Calculated properties

Q: What does DFT-r2SCAN give for an O atom (bonded to 1 In and 2 Ga at 1.87 to 2.17 Å) in amorphous indium gallium oxide with an atomic In:Ga ratio of 2:1 (pristine structure from quench run 5) (remark: such values missed their lab check; a learned potential made the glass)?
A: The ¹⁷O quadrupolar coupling constant C_Q is 5.18 MHz and the η (EFG) is 0.49.

Q: What does LAK on r2SCAN geometries give for an O atom (bonded to 1 In and 2 Ga; 2.86 Å from the defect) at interstitial H (charge -1; as H on metal; nearest metals Ga at 1.6 Å, Zn at 2.6 Å, Ga at 2.8 Å, Zn at 2.9 Å and In at 3.0 Å) in amorphous oxide with a metal composition of In:Ga:Zn = 1:2:1 (remark: such values missed their lab check; a learned potential made the glass; usually not the lowest form at this charge; includes a lasting rearrangement of the glass)?
A: The ¹⁷O quadrupolar coupling constant C_Q is 5.17 MHz.

Q: What does DFT-r2SCAN give for an O atom (of a hydroxyl; neighbours In at 2.15 Å (which has 5 O), In at 2.16 Å (5 O), In at 2.33 Å (6 O); H at 0.968 Å; 0.97 Å from the defect) at interstitial H (charge +1; as a hydroxyl; nearest metals In at 2.7 Å, In at 2.7 Å, In at 2.9 Å, Zn at 3.1 Å and In at 3.1 Å) in amorphous In-Ga-Zn oxide (In:Ga:Zn = 10:1:1) (remark: such values missed their lab check; a learned potential made the glass)?
A: The ¹⁷O quadrupolar coupling constant C_Q is -6.98 MHz and the η (EFG) is 0.65.

Task: estimate the DFT-r2SCAN result for an O atom (bonded to 2 Ga and 1 Zn; 3.58 Å from the defect) at an O vacancy (charge +2; the missing O was bonded to 2 Ga and 1 Zn; nearest metals Ga at 1.8 Å, Zn at 2.3 Å, Ga at 2.4 Å, Ga at 3.1 Å and Ga at 3.1 Å) in amorphous gallium zinc oxide with an atomic Ga:Zn ratio of 2:1 (remark: such values missed their lab check; a learned potential made the glass).
Answer: ¹⁷O quadrupolar coupling constant C_Q 5.66 MHz and η (EFG) 0.11

Task: estimate the DFT-r2SCAN result for an O atom (bonded to 3 Ga; 2.92 Å from the defect) at an O vacancy holding two H (charge 0; as two H on metals; the missing O was bonded to 3 Ga; nearest metals Ga at 1.7 Å, Ga at 2.1 Å, Ga at 2.9 Å, Ga at 3.2 Å and Ga at 3.5 Å) in glassy Ga$_2$O$_3$ (remark: such values missed their lab check; a learned potential made the glass).
Answer: ¹⁷O quadrupolar coupling constant C_Q 5.62 MHz and η (EFG) 0.10

Task: estimate the LAK on r2SCAN geometries result for an O atom (bonded to 3 In and 1 Zn; 2.97 Å from the defect) at an O vacancy holding one H (charge -1; as H on metal; the missing O was bonded to 3 In; nearest metals In at 1.8 Å, In at 2.3 Å, In at 2.5 Å, Zn at 2.9 Å and Ga at 3.0 Å) in amorphous oxide with a metal composition of In:Ga:Zn = 2:3:1 (remark: such values missed their lab check; a learned potential made the glass; metals trap two of the electrons, and in HSE06 such forms are almost never as stable as charge +1).
Answer: ¹⁷O quadrupolar coupling constant C_Q -2.89 MHz

Q: What does HSE06 on r2SCAN geometries give for an O atom (bonded to 2 Ga and 1 Zn; 3.76 Å from the defect) at an O vacancy (charge +2; the missing O was bonded to 1 In, 2 Ga and 1 Zn; nearest metals In at 2.1 Å, Zn at 2.3 Å, Ga at 2.4 Å, Ga at 2.4 Å and In at 2.8 Å) in amorphous In-Ga-Zn oxide (In:Ga:Zn = 1:3:2) (remark: such values missed their lab check; a learned potential made the glass)?
A: The ¹⁷O quadrupolar coupling constant C_Q is -4.89 MHz.

Task: estimate the DFT-r2SCAN result for an O atom (bonded to 1 Ga and 2 Zn; 3.07 Å from the defect) at interstitial H (charge +1; as a hydroxyl; nearest metals Zn at 2.4 Å, Zn at 2.4 Å, Zn at 2.4 Å, Zn at 2.6 Å and In at 2.7 Å) in amorphous oxide with a metal composition of In:Ga:Zn = 1:1:4 (remark: such values missed their lab check; a learned potential made the glass; includes a lasting rearrangement of the glass).
Answer: ¹⁷O quadrupolar coupling constant C_Q 4.94 MHz and η (EFG) 0.80

Q: What does HSE06 on r2SCAN geometries give for an O atom (bonded to 1 In and 3 Zn; 3.53 Å from the defect) at an O vacancy (charge 0; the missing O was bonded to 1 In and 3 Zn; nearest metals Zn at 1.5 Å, Zn at 1.5 Å, In at 2.1 Å, Zn at 2.5 Å and Zn at 3.0 Å) in amorphous In-Zn oxide (In:Zn = 1:3) (remark: such values missed their lab check; a learned potential made the glass; it may ionize in a larger cell)?
A: The ¹⁷O quadrupolar coupling constant C_Q is 4.01 MHz.

Q: What does HSE06 on r2SCAN geometries give for an O atom (bonded to 3 Ga at 1.82 to 1.96 Å) (the lower in coupling of 2 such) in amorphous indium gallium oxide with an atomic In:Ga ratio of 1:5 (pristine structure from quench run 5) (remark: such values missed their lab check; a learned potential made the glass)?
A: The ¹⁷O quadrupolar coupling constant C_Q is 4.32 MHz.

Q: What does DFT-r2SCAN give for an O atom (bonded to 4 In at 2.15 to 2.42 Å) in amorphous In2O3 (defect-free, quenched sample 6) (remark: such values missed their lab check; a learned potential made the glass)?
A: The ¹⁷O quadrupolar coupling constant C_Q is 4.22 MHz and the η (EFG) is 0.09.

Task: estimate the HSE06 on r2SCAN geometries result for an O atom (bonded to 2 In and 2 Ga at 2.04 to 2.23 Å) in amorphous oxide with a metal composition of In:Ga:Zn = 3:2:1 (pristine structure from quench run 7) (remark: such values missed their lab check; a learned potential made the glass).
Answer: ¹⁷O quadrupolar coupling constant C_Q -2.30 MHz

Q: What does HSE06 on r2SCAN geometries give for an O atom (bonded to 1 In and 2 Ga; 3.60 Å from the defect) at interstitial H (charge -1; as a hydroxyl; nearest metals In at 2.4 Å, Ga at 2.6 Å, In at 2.8 Å, Ga at 3.1 Å and Ga at 3.3 Å) in amorphous indium gallium oxide with an atomic In:Ga ratio of 1:1 (remark: such values missed their lab check; a learned potential made the glass; metals trap two of the electrons, and in HSE06 such forms are almost never as stable as charge +1)?
A: The ¹⁷O quadrupolar coupling constant C_Q is -6.28 MHz.

Task: estimate the LAK on r2SCAN geometries result for an O atom (bonded to 2 In and 3 Zn; 3.84 Å from the defect) at an O vacancy holding one H (charge -1; as H on metal; the missing O was bonded to 2 In and 2 Zn; nearest metals Zn at 1.8 Å, In at 2.3 Å, In at 2.4 Å, Zn at 2.7 Å and Zn at 3.6 Å) in amorphous indium zinc oxide with an atomic In:Zn ratio of 1:5 (remark: such values missed their lab check; a learned potential made the glass; it may ionize in a larger cell; metals trap two of the electrons, and in HSE06 such forms are almost never as stable as charge +1).
Answer: ¹⁷O quadrupolar coupling constant C_Q 1.50 MHz

Q: What does HSE06 on r2SCAN geometries give for an O atom (bonded to 2 In and 2 Zn; 2.98 Å from the defect) at an O vacancy (charge 0; the missing O was bonded to 2 In and 1 Zn; nearest metals In at 2.0 Å, Zn at 2.3 Å, In at 2.6 Å, Zn at 2.6 Å and In at 3.0 Å) in amorphous oxide with a metal composition of In:Ga:Zn = 2:1:3 (remark: such values missed their lab check; a learned potential made the glass; it may ionize in a larger cell)?
A: The ¹⁷O quadrupolar coupling constant C_Q is 3.56 MHz.

Q: What does HSE06 on r2SCAN geometries give for an O atom (bonded to 2 In and 1 Zn; to 3 In and 1 Zn without the defect; 1.55 Å from the defect) at interstitial H (charge -1; as a hydroxyl; nearest metals Zn at 2.5 Å, In at 2.6 Å, In at 2.6 Å, Ga at 2.6 Å and In at 2.9 Å) in amorphous oxide with a metal composition of In:Ga:Zn = 3:1:1 (remark: such values missed their lab check; a learned potential made the glass; metals trap two of the electrons, and in HSE06 such forms are almost never as stable as charge +1; includes a lasting rearrangement of the glass)?
A: The ¹⁷O quadrupolar coupling constant C_Q is 3.70 MHz.

Task: estimate the DFT-r2SCAN result for an O atom (bonded to 2 In and 1 Ga at 1.86 to 2.24 Å) in amorphous indium gallium oxide with an atomic In:Ga ratio of 3:1 (pristine structure from quench run 5) (remark: such values missed their lab check; a learned potential made the glass; the sign means little, as η is near 1).
Answer: ¹⁷O quadrupolar coupling constant C_Q -4.30 MHz and η (EFG) 0.99

Task: estimate the DFT-r2SCAN result for an O atom (neighbours Ga at 1.85 Å (which has 4 O), Ga at 1.93 Å (5 O), Ga at 1.93 Å (5 O); 3.09 Å from the defect) at an O vacancy (charge 0; the missing O was bonded to 3 Ga; nearest metals Ga at 1.6 Å, Ga at 1.7 Å, Ga at 2.3 Å, Ga at 2.9 Å and Ga at 3.1 Å) in amorphous indium gallium oxide with an atomic In:Ga ratio of 1:2 (remark: such values missed their lab check; a learned potential made the glass).
Answer: ¹⁷O quadrupolar coupling constant C_Q 5.41 MHz and η (EFG) 0.79

Q: What does DFT-r2SCAN give for an O atom (bonded to 4 Zn; 3.26 Å from the defect) at an O vacancy holding two H (charge +2; as one H on metal and a hydroxyl; the missing O was bonded to 4 Zn; nearest metals Zn at 1.8 Å, Zn at 2.1 Å, Zn at 2.7 Å, Zn at 2.9 Å and Ga at 3.5 Å) in amorphous oxide with a metal composition of In:Ga:Zn = 1:3:6 (remark: such values missed their lab check; a learned potential made the glass)?
A: The ¹⁷O quadrupolar coupling constant C_Q is 1.74 MHz and the η (EFG) is 0.72.

Q: What does DFT-r2SCAN give for an O atom (bonded to 3 In and 1 Ga at 1.89 to 2.26 Å) in amorphous oxide with a metal composition of In:Ga:Zn = 5:1:6 (pristine structure from quench run 7) (remark: such values missed their lab check; a learned potential made the glass)?
A: The ¹⁷O quadrupolar coupling constant C_Q is -1.80 MHz and the η (EFG) is 0.77.

Task: estimate the HSE06 on r2SCAN geometries result for an O atom (bonded to 1 In and 2 Zn at 1.90 to 2.19 Å) in amorphous indium zinc oxide with an atomic In:Zn ratio of 2:1 (pristine structure from quench run 7) (remark: such values missed their lab check; a learned potential made the glass).
Answer: ¹⁷O quadrupolar coupling constant C_Q -2.23 MHz

Task: estimate the LAK on r2SCAN geometries result for an O atom (bonded to 2 In and 2 Zn; to 2 In and 1 Zn without the defect; 2.98 Å from the defect) at an O vacancy with one H 3.7 Å away (charge -1; as H on metal; the missing O was bonded to 1 In, 1 Ga and 2 Zn; the metals nearest to the vacant site are Ga at 1.2 Å, Ga at 1.7 Å, Ga at 2.8 Å, Zn at 3.0 Å and In at 3.3 Å) in amorphous InGaZnO4 (cooled at 3 K/ps) (remark: such values missed their lab check; a learned potential made the glass; it may ionize in a larger cell; metals trap two of the electrons, and in HSE06 such forms are almost never as stable as charge +1).
Answer: ¹⁷O quadrupolar coupling constant C_Q 2.53 MHz

Task: estimate the DFT-r2SCAN result for an O atom (bonded to 2 Ga and 1 Zn; 2.89 Å from the defect) at interstitial H (charge -1; as H on metal; nearest metals Ga at 1.6 Å, Ga at 2.5 Å, Zn at 2.7 Å, Ga at 2.8 Å and Zn at 3.0 Å) in amorphous Ga-Zn oxide (Ga:Zn = 1:1) (remark: such values missed their lab check; a learned potential made the glass; usually not the lowest form at this charge; includes a lasting rearrangement of the glass).
Answer: ¹⁷O quadrupolar coupling constant C_Q 5.33 MHz and η (EFG) 0.31

Q: What does HSE06 on r2SCAN geometries give for an O atom (bonded to 3 Ga at 1.84 to 2.04 Å) in amorphous oxide with a metal composition of In:Ga:Zn = 1:4:1 (pristine structure from quench run 3) (remark: such values missed their lab check; a learned potential made the glass)?
A: The ¹⁷O quadrupolar coupling constant C_Q is 4.66 MHz.

Task: estimate the LAK on r2SCAN geometries result for an O atom (bonded to 4 In; 2.88 Å from the defect) at an O vacancy holding two H (charge +2; as one H on metal and a hydroxyl; the missing O was bonded to 3 In; nearest metals In at 1.9 Å, In at 2.2 Å, In at 2.7 Å, In at 3.1 Å and In at 3.3 Å) in amorphous indium zinc oxide with an atomic In:Zn ratio of 5:1 (remark: such values missed their lab check; a learned potential made the glass; the sign means little, as η is near 1).
Answer: ¹⁷O quadrupolar coupling constant C_Q -2.20 MHz

Q: What does LAK on r2SCAN geometries give for an O atom (bonded to 1 Ga and 2 Zn; 3.79 Å from the defect) at an O vacancy (charge +2; the missing O was bonded to 1 Ga and 2 Zn; nearest metals Zn at 1.9 Å, Ga at 2.2 Å, Zn at 2.6 Å, Ga at 3.2 Å and Ga at 3.9 Å) in amorphous gallium zinc oxide with an atomic Ga:Zn ratio of 1:2 (remark: such values missed their lab check; a learned potential made the glass; includes a lasting rearrangement of the glass; the sign means little, as η is near 1)?
A: The ¹⁷O quadrupolar coupling constant C_Q is 4.30 MHz.

Task: estimate the HSE06 on r2SCAN geometries result for an O atom (bonded to 3 In and 1 Zn at 2.07 to 2.33 Å) in amorphous indium zinc oxide with an atomic In:Zn ratio of 1:2 (pristine structure from quench run 7) (remark: such values missed their lab check; a learned potential made the glass).
Answer: ¹⁷O quadrupolar coupling constant C_Q -1.65 MHz

Task: estimate the LAK on r2SCAN geometries result for an O atom (bonded to 2 In, 1 Ga and 1 Zn; 3.79 Å from the defect) at an O vacancy (charge 0; the missing O was bonded to 1 In, 1 Ga and 1 Zn; nearest metals Ga at 1.7 Å, Zn at 1.8 Å, Zn at 2.6 Å, In at 2.9 Å and Ga at 3.7 Å) in amorphous In-Ga-Zn oxide (In:Ga:Zn = 2:1:2) (remark: such values missed their lab check; a learned potential made the glass).
Answer: ¹⁷O quadrupolar coupling constant C_Q -2.85 MHz

Q: What does HSE06 on r2SCAN geometries give for an O atom (neighbours In at 2.13 Å (which has 5 O), In at 2.16 Å (5 O), In at 2.29 Å (6 O), In at 2.49 Å (6 O); 3.67 Å from the defect) at an O vacancy holding one H (charge +1; as H on metal; the missing O was bonded to 3 In; nearest metals In at 2.1 Å, In at 2.2 Å, In at 2.9 Å, In at 3.7 Å and In at 3.7 Å) in amorphous In-Ga-Zn oxide (In:Ga:Zn = 4:1:1) (remark: such values missed their lab check; a learned potential made the glass)?
A: The ¹⁷O quadrupolar coupling constant C_Q is -1.98 MHz and the η (EFG) is 0.37.

Q: What does DFT-r2SCAN give for an O atom (bonded to 4 In; 2.95 Å from the defect) at interstitial H (charge -1; as H on metal; nearest metals In at 1.9 Å, Zn at 2.0 Å, In at 2.2 Å, In at 3.0 Å and In at 3.4 Å) in amorphous In-Zn oxide (In:Zn = 1:1) (remark: such values missed their lab check; a learned potential made the glass; usually not the lowest form at this charge; includes a lasting rearrangement of the glass)?
A: The ¹⁷O quadrupolar coupling constant C_Q is 1.90 MHz and the η (EFG) is 0.44.